PBE-1/2 run on Bi₂ZnTiO₆ in Cm, #8 finished: excess of the least direct gap over the band gap in PBE-1/2 = 0.41 eV
r2SCAN+U run on KFeCl₃ in Pnma, #62 finished: formation energy = -1.66 eV per atom